First-principles data

formula & space group & case & method & remark & substitution energy [eV] \\
\hline
cadmium diarsenide & I4₁22 & Ca atom occupying a Cd lattice site, 1 in 16 & r²SCAN+rVV10 & doubtful: it includes the strain energy of another functional's geometry & -1.75 \\
LuAlB₂O₆ & R3̄ & Sn atom occupying an Al lattice site, 1 in 4 & vdW-DF2 & doubtful: it includes the strain energy of another functional's geometry & 6.49 \\
CaZnHf₂N₄ & Cmcm & In atom occupying a Zn lattice site, 1 in 4 & TM & doubtful: it includes the strain energy of another functional's geometry & 2.46 \\
HfPtNi₄ & F4̄3m & Cu atom occupying a Pt lattice site, 1 in 4 & HSE06 & - & 0.95 \\
Ca₂VIr₃ & P6₃/mmc & Ti atom occupying a vanadium lattice site, 1 in 6 & r2SCAN & - & -0.75 \\
Si₁₁C & P3m1 & Ge atom occupying a C lattice site, 1 in 4 & HSE06 & doubtful: it includes the strain energy of another functional's geometry & -2.70 \\
ordered Zr₂CTe₀.₅Se₀.₅ & P6̄m2 & Sn atom occupying a Zr lattice site (site 1 of 2), 1 in 16 & r2SCAN & - & 5.39 \\
K2CaMgAs2 & P-4m2 & Si substituting for As, 1 in 8 & MS0 & doubtful: it includes the strain energy of another functional's geometry & 2.67 \\
α-Sn & Fd-3m & Y substituting for Sn, 1 in 32 & PET-OMat-S (machine-learned potential) & - & 0.61 \\
V2Al3 & P4/m & Ge substituting for Al (next to 6 Al and 6 V), 1 in 18 & PBEsol & - & 0.10 \\
Rb2AcLaSe4 & P2/m & Ba substituting for La, 1 in 4 & PET-OMat-S (machine-learned potential) & - & 1.39 \\
Zr₂TiGa₂ & C2/m & Mo atom occupying a Ti lattice site, 1 in 7 & r2SCAN & - & 0.54 \\
scandium oxychloride & - & I atom occupying a Cl lattice site in a sheet, 1 in 8 & PBEsol & - & 1.02 \\
θ-TaN & P-6m2 & Al substituting for Ta, 1 in 18 & r2SCAN & - & 2.96 \\
P₂Se & P2₁/m & I atom occupying a Se lattice site, 1 in 8 & r²SCAN+rVV10 & - & 0.64 \\
Pd₃Se & Cmcm & Br atom occupying a Se lattice site, 1 in 8 & PET-OMat-S (machine-learned potential) & - & 1.18 \\
rhombohedral Ba₂BiTaO₆ & - & Ge atom occupying a Ta lattice site, 1 in 4 & LDA & doubtful: it includes the strain energy of another functional's geometry & 6.51 \\
Mg9In2Al & P4/mmm & Ca substituting for Mg (site 1 of 4), 1 in 36 & optB88-vdW & doubtful: it includes the strain energy of another functional's geometry & -0.31 \\
wurtzite indium phosphide & P6₃mc & Ni atom occupying an In lattice site, 1 in 18 & PBEsol & doubtful & 1.39 \\
In₂Al₄N₃P₃ & P1 & Sn atom occupying an In lattice site (site 1 of 2), 1 in 4 & PBEsol & - & 0.40 \\
MgVO₃ & Cmcm & S atom occupying an O lattice site (2-fold site), 1 in 24 & HSE06 & - & 3.56 \\
scheelite-type zirconium germanate & - & Rh atom occupying a Zr lattice site, 1 in 8 & r²SCAN+rVV10 & - & 11.52 \\
akimotoite (magnesium metasilicate) & - & Y atom occupying a Mg lattice site, 1 in 8 & MS-PBEl & - & 3.34 \\
β1-Cu₃Al & Fm3̄m & Si atom occupying a Cu lattice site (next to 4 Al and 4 Cu), 1 in 24 & r2SCAN & - & 0.84 \\